DFT results

## Ca2TiNbSe6 (P-3m1)
GGA-PBE results
cell volume per atom: 25 Å^3/atom